First-principles data

formula	space group	system	functional	remark	result
La2Pt2In	P4/mbm	-	MS0	doubtful	density of states within about 0.2 eV of the Fermi energy 0.548 states/eV per atom
LaSnO (100) surface	P4/nmm, tetragonal	4.0 Å thick film	DFT-LDA	doubtful	density of states within about 0.2 eV of the Fermi energy 0.241 states/eV per atom
Mg2La3Pt2AuIn (010) surface	Amm2, orthorhombic	19.7 Å thick film	r²SCAN+SOC	-	density of states within about 0.2 eV of the Fermi energy 0.734 states/eV per atom
TaSn3SSe7	Pm, monoclinic	freestanding sheet, layer count 1	rVV10	-	density of states within about 0.2 eV of the Fermi energy 0.164 states/eV per atom
Ti2AlO5	Cmcm	(001) surface, 14.5 Å film	DFT-LDA	-	density of states within about 0.2 eV of the Fermi energy 0.577 states/eV per atom
ZrTaSn2Se8	P2/m, monoclinic	freestanding sheet, 2 layers thick	r2SCAN meta-GGA	doubtful: the cells may differ in a second way, such as a distortion that only some of them made, so their differences needn't come from the stated change	density of states within about 0.2 eV of the Fermi energy 0.150 states/eV per atom
MnAu8Cu2 (110) surface	C2/m, monoclinic	7.7 Å thick film	HSE06 hybrid DFT	-	density of states within about 0.2 eV of the Fermi energy 0.263 states/eV per atom; spin polarization near the Fermi level -3.09 %
NbCu2Zn3 (110) surface	P4/mmm, tetragonal	8.0 Å thick film	DFT-LDA	-	density of states within about 0.2 eV of the Fermi energy 0.457 states/eV per atom